Simulation summary

[DD-r2SCAN] monoclinic hafnium oxide, H-H pair (H_i–H_i), net spin 1 μB at charge +1 and 0 μB at charge 0, in a metastable form at charge +1 (remark: one charge is never the lowest (negative U); one vibration describes it poorly; such barriers missed their lab check, and real ones can be far lower): classical capture barrier from the configuration-coordinate curves (electron capture at charge +1) = 0.00 eV